DFT results

* the gas-phase reaction Ba(OEt)2 → Ba(OEt) + OEt: PBE0-D3(BJ) r(Ba-O), leaving ligand, reactant geometry 2.253 angstrom, total Wiberg-Mayer bond order to the dissociating ligand 0.33, reciprocal of the compliance constant of the bond that breaks 175 N/m, q_Bader(leaving ligand) in the reactant -0.79 e, unrelaxed electronic dissociation energy 383 kJ mol⁻¹